First-principles data

1. bixbyite In2O3 [Ia-3], W on In's site next to a vacancy of In, charge +1, spin 1/2, on the In site with 6 O at a mean 2.18 Å and the In site with 6 O at a mean 2.19 Å, about C1 symmetry, nucleus: In with 6 O at 2.10 to 2.27 Å, 2.22 Å from the atom with the most spin: r2SCAN on HSE06 geometries (remark: this charge is never the stable one; the sign means little, as η is near 1) e²Qq/h of ¹¹⁵In 167 MHz